| Crystal | Space group | Case | Functional | Remark | Result |
|---|---|---|---|---|---|
| ε-Al₈Fe₅ | - | - | HISS | - | DOS within ~0.4 eV of E_F 0.255 states/eV per atom; spin polarization near E_F 5.75 %; largest single-site spin moment (m_max) 2.890 μ_B |
| ZnIn2 | Fm-3m | Ag substituting for In, 1 in 16 | DFT (r2SCAN) | - | substitution energy E_sub 0.21 eV |
| PtTeSe₄ | P1̄ | freestanding sheet, 2 layers | optB88-vdW | - | electron affinity (EA) 4.85 eV |
| SnAg₂SbTe₄ | P2/m | neutral antisite tellurium on the antimony sublattice, 32-atom cell, from the pure elements | MS0 | doubtful: it includes the strain energy of another functional's geometry | formation energy E_f 0.34 eV |
| TaMg₂N₃ | - | (100) surface slab, about 10 Å thick ({11-20} on the underlying hexagonal axes), with Cd for the outermost Mg | vdW-DF | - | electron affinity (EA) 3.34 eV |
| (110)-oriented Pd₄RuTi₃ surface | P4/mmm | 9.0 Å film | DFT (r2SCAN) | - | computed band gap 0.00 eV |
| Hf6In2N | Fm-3m | neutral In vacancy, 36-atom cell, from the pure elements | DFT (r2SCAN) | - | formation energy E_f 4.24 eV |
| GaIn₅N₆ | P2 | aluminum replacing indium (site 2 of 3), 1 in 10 | r2SCANh | - | computed largest energy gap near the Fermi level 0.978 eV; computed HOMO-LUMO gap 0.978 eV |
| TiCoPtGa | R3m | neutral Co vacancy, 32-atom cell | PBEsol+DMFT | - | largest paramagnetic-state d-shell local moment at long times 1.293 μ_B; instantaneous d-shell moment (maximum over sites) 1.685 μ_B |
| ordered CdSe₀.₂₅Te₀.₇₅ | Amm2 | - | DFT (r2SCAN) | - | bulk modulus B_0 43 GPa |
| Ga₂InSb₃ | Cmc2₁ | - | DFT (r2SCAN) | - | ΔH_f -0.21 eV/atom |
| (110)-oriented TlHg surface | Pm3̄m | 5.3 Å film | hybrid DFT (HSE06) | - | DOS within ~0.2 eV of E_F 0.520 states/eV per atom |
| Y₃LaTe₄ | Cmmm | neutral interstitial nitrogen atom, 48-atom cell, from the pure elements | r2SCAN+rVV10 | - | formation energy E_f -2.49 eV |
| ReSnS₄ | Cm | - | r2SCAN+D3(BJ) | - | DOS within ~0.4 eV of E_F 0.277 states/eV per atom; Hill shear modulus 23.22 GPa; polycrystalline Young's modulus (Hill) 60.17 GPa; Poisson's ratio (Voigt–Reuss–Hill average) 0.296 |
| BiSF | P3m1 | freestanding sheet, 2 layers | HSE06+D3 | - | computed minimum direct band gap 2.103 eV |
| (0001)-oriented Ni₃S₂ surface | R32 | 7.0 Å film | DFT (r2SCAN) | - | γ_surf 1.44 J/m2 |